compound & space group & case & method & remark & result \\
\hline
L12 TaRh3 & - & point defect Cr(Rh), 1 of 24 replaced & rMS-RPBEl & doubtful & net spin moment of the cell 2.514 μB \\
Cu2MnSiS4 & I-42m & In substituting for Si, 1 in 5 & r²SCAN & - & net spin moment of the cell 24 μB; largest spin moment on one atom 4.367 μB \\